formula & space group & system & theory & remark & vacuum work function [eV] & lab value \\
\hline
(1 1 0)-oriented Mo1 V2 surface & I4/mmm & 8.5 Å film & DFT-HSE06 & - & 4.82 & - \\
(1 0 1)-oriented Al1 Hf4 Ni1 surface & P4/mcc & 8.1 Å film & DFT-PBEsol & - & 3.83 & - \\
IrAuSn4 & - & (101) film, about 11 Å thick ({111} on the underlying cubic axes), with Ge for the outermost Sn & DFT-r2SCAN & - & 4.56 & - \\
(11-20)-oriented Au2 Ga2 La1 Zn1 surface & P-3m1 & 8.8 Å film & DFT-r2SCAN & - & 3.97 & - \\
(0001)-oriented Au1 Co2 Sc4 surface & R-3m & 7.1 Å film & MS-B86bl & - & 2.55 & - \\
Pd2Te & I4/mmm & (001) surface, 4.1 Å film & DFT-r2SCAN & - & 4.22 & - \\
(1 1 1)-oriented Ir1 Mn3 surface & Pm-3m & 4.1 Å film & rev-vdW-DF2 & - & 5.31 & - \\
Ag (silver) & Fm-3m & (3 1 1) slab, 8.6 Å film & HISS & - & 4.07 & Ag (fcc, Fm-3m): work function = 4.26 eV \\
(0 1 0)-oriented Au3 Pd4 surface & Immm & 9.9 Å film & DFT-HSE06 & - & 5.17 & - \\
Pt1 Ti2 & - & thin film exposing the (100) face, about 8 Å thick, with Rh for the outermost Pt & DFT-PBEsol & - & 3.70 & - \\
(0001)-oriented Rh3 V1 surface & P63/mmc & 12.8 Å film & DFT (LDA) & - & 5.13 & - \\
MoNi3 & P63/mmc & (10-10) surface, 4.3 Å film & DFT (LDA) & - & 4.92 & - \\
Zr4TiIn3 & I4/mmm & (100) surface, 4.3 Å film & DFT-HSE06 & - & 3.80 & - \\
(1 1 0)-oriented B2 YAl surface & - & 7.6 Å film & DFT-HSE06 & - & 3.73 & - \\
NbTe2 (niobium ditelluride) & P63/mmc & free-standing 2D crystal, 3 layers & rev-vdW-DF2 & - & 4.86 & - \\
(11-20)-oriented Co1 Cu3 Ni1 surface & R3m & 3.7 Å film & DFT-PBEsol & - & 4.58 & - \\
(1 1 0)-oriented Ag1 Mg3 Sr4 surface & P4/mmm & 8.6 Å film & r²SCAN+rVV10 & - & 2.87 & - \\
(1 0 0)-oriented Al3 V5 surface & I-4m2 & 3.7 Å film & DFT-PBEsol & - & 4.20 & - \\
(1 0 0)-oriented Fe1 Ni1 Pt2 surface & I-4m2 & 5.6 Å film & DFT (LDA) & - & 5.33 & - \\
(1 1 0)-oriented Mg2 Ti1 Zr2 surface & I4/mmm & 8.5 Å film & r²SCAN+D3(BJ)-ATM & - & 3.60 & - \\
Mg4Rh2PtAu & R-3m & (10-10) surface, 5.1 Å film & r²SCAN+SOC & - & 3.97 & - \\
(0 0 1)-oriented Ga1 In1 Zn1 surface & C2/m & 17.9 Å film & HSE03+SOC & - & 4.06 & - \\
(1 0 1)-oriented Bi2 Ni1 Zr4 surface & I4/mcm & 11.5 Å film & DFT-r2SCAN & - & 3.46 & - \\
N1 Ni6 Pd2 & - & thin film exposing the (111) face, about 8 Å thick (on the ordered crystal's own axes) & DFT (LDA) & - & 5.40 & - \\
(1 0 0)-oriented O1 Sc6 Zr2 surface & C2/m & 11.6 Å film & DFT (LDA) & - & 3.57 & - \\
Ta4Ir & I4/m & (110) surface, 10.1 Å film & DFT-r2SCAN & - & 4.01 & - \\
NbPt3Al2 & P4/mmm & (101) surface, 5.5 Å film & DFT-PBEsol & - & 4.60 & - \\
Tl1 Tm1 & - & thin film exposing the (110) face, about 11 Å thick, with Hg for the outermost Tl & DFT-PBEsol & - & 3.36 & - \\
Ti2Pt2InBi & I-42d & (110) surface, 6.6 Å film & DFT-PBEsol & - & 4.29 & - \\
(1 0 0)-oriented Cu1 Mo1 Ti1 surface & P4/nmm & 4.7 Å film & DFT-r2SCAN & - & 3.77 & - \\
Nb2Pt & - & (101) film, about 12 Å thick & DFT-HSE06 & - & 4.34 & - \\
(1 1 0)-oriented Ag2 F6 Ga1 Pd1 surface & P-1 & 9.7 Å film & DFT-HSE06 & doubtful: the cells may differ in a second way, such as a distortion that only some of them made, so their differences needn't come from the stated change & 6.23 & - \\